With r²SCAN, we obtain for ScTaFeCo (F-43m) a lightness in the CIE L*a*b* color space of 78, a CIE a* of 0.00, a b* of 0.00 and a chroma C* of 0.00.
Calculations on TaAuAl (P4/nmm) with r²SCAN yield a lightness in the CIE L*a*b* color space of 80, a CIE a* of -6, a b* of 7 and a chroma C* of 9.
Calculations on SrCa8Ir2 (#12) with r²SCAN yield a lightness in the CIE L*a*b* color space of 77, a CIE a* of 2, a b* of 4 and a chroma C* of 4.
Calculations on Hf4PtZn3 (#25) with r²SCAN yield a lightness in the CIE L*a*b* color space of 75, a CIE a* of 0.00, a b* of 7 and a chroma C* of 7.
Calculations on GaV4S8 (F-43m) with r²SCAN yield a lightness in the CIE L*a*b* color space of 65, a CIE a* of -3, a b* of -2 and a chroma C* of 3.
Calculations on Mg3Rh2Ag2 (Cmmm) with r²SCAN yield a lightness in the CIE L*a*b* color space of 83, a CIE a* of 0.00, a b* of 7 and a chroma C* of 7.
With r²SCAN, we obtain for ScRhPtGa (#119) a lightness in the CIE L*a*b* color space of 78, a CIE a* of 1, a b* of 6 and a chroma C* of 6.
With r²SCAN, we obtain for Ti5Sn3B (P63/mcm) a lightness in the CIE L*a*b* color space of 76, a CIE a* of 2, a b* of 4 and a chroma C* of 5.
Calculations on La4As2SeS (#74) with r²SCAN+rVV10 yield a lightness in the CIE L*a*b* color space of 56, a CIE a* of -10, a b* of -6 and a chroma C* of 11.
Calculations on PdCuZnIn (#216) with r²SCAN yield a lightness in the CIE L*a*b* color space of 72, a CIE a* of 30, a b* of 0.00 and a chroma C* of 30.
With r²SCAN, we obtain for Zr6Sn2O (#128) a lightness in the CIE L*a*b* color space of 75, a CIE a* of 2, a b* of 2 and a chroma C* of 3.
With r²SCAN+rVV10, we obtain for SrZrBi2 (#166) a lightness in the CIE L*a*b* color space of 65, a CIE a* of 0.00, a b* of -7 and a chroma C* of 7.
Calculations on Rh6Zn5Sb (#71) with r²SCAN yield a lightness in the CIE L*a*b* color space of 77, a CIE a* of -1, a b* of 1 and a chroma C* of 2.
Calculations on NbVMo14 (#65) with r²SCAN yield a lightness in the CIE L*a*b* color space of 82, a CIE a* of 0.00, a b* of 1 and a chroma C* of 1.
With r²SCAN, we obtain for Y5Ni2Ge (#140) a lightness in the CIE L*a*b* color space of 77, a CIE a* of 1, a b* of 6 and a chroma C* of 6.
With r²SCAN, we obtain for Fe2NiPt3 (#123) a lightness in the CIE L*a*b* color space of 83, a CIE a* of 0.00, a b* of -2 and a chroma C* of 2.
With r²SCAN, we obtain for Mn2WAl (Fm-3m) a lightness in the CIE L*a*b* color space of 74, a CIE a* of 4, a b* of -2 and a chroma C* of 5.
With r²SCAN, we obtain for V3Mn4Co (#123) a lightness in the CIE L*a*b* color space of 76, a CIE a* of 0.00, a b* of -3 and a chroma C* of 3.
With r²SCAN, we obtain for ScMgRuCu (#216) a lightness in the CIE L*a*b* color space of 78, a CIE a* of 2, a b* of 6 and a chroma C* of 6.
Calculations on Ni2Pt2Cu (Immm) with r²SCAN yield a lightness in the CIE L*a*b* color space of 86, a CIE a* of 1, a b* of 5 and a chroma C* of 5.
With r²SCAN, we obtain for Y2PtZn (#38) a lightness in the CIE L*a*b* color space of 80, a CIE a* of 1, a b* of 13 and a chroma C* of 13.
Calculations on Y6GeSi2Te3 (#12) with r²SCAN+rVV10 yield a lightness in the CIE L*a*b* color space of 66, a CIE a* of 2, a b* of 3 and a chroma C* of 4.
Calculations on Zr2ZnAl3 (R-3m) with r²SCAN yield a lightness in the CIE L*a*b* color space of 79, a CIE a* of 1, a b* of 2 and a chroma C* of 2.
Calculations on ZrNb4 (#12) with r²SCAN yield a lightness in the CIE L*a*b* color space of 78, a CIE a* of 3, a b* of 0.00 and a chroma C* of 3.
Calculations on YSc3Ru2 (#123) with r²SCAN yield a lightness in the CIE L*a*b* color space of 73, a CIE a* of 0.00, a b* of 1 and a chroma C* of 1.
Calculations on Ta2AuAl (#47) with r²SCAN yield a lightness in the CIE L*a*b* color space of 77, a CIE a* of 3, a b* of -1 and a chroma C* of 3.
Calculations on Ta3Ru5B2 (#127) with r²SCAN yield a lightness in the CIE L*a*b* color space of 79, a CIE a* of 0.00, a b* of -1 and a chroma C* of 1.
With r²SCAN, we obtain for La2Cu2In3 (#12) a lightness in the CIE L*a*b* color space of 81, a CIE a* of 1, a b* of 4 and a chroma C* of 4.
Calculations on Ba2Mg4Sn3Bi (#115) with r²SCAN yield a lightness in the CIE L*a*b* color space of 76, a CIE a* of -2, a b* of -5 and a chroma C* of 6.
Calculations on Y3Ga2Si3 (#63) with r²SCAN yield a lightness in the CIE L*a*b* color space of 76, a CIE a* of -1, a b* of 2 and a chroma C* of 3.
Calculations on Cu2PdGa (P4/mmm) with r²SCAN yield a lightness in the CIE L*a*b* color space of 80, a CIE a* of 1, a b* of 0.00 and a chroma C* of 1.
Calculations on Ca2ZnIn3 (#8) with r²SCAN yield a lightness in the CIE L*a*b* color space of 82, a CIE a* of 0.00, a b* of 0.00 and a chroma C* of 1.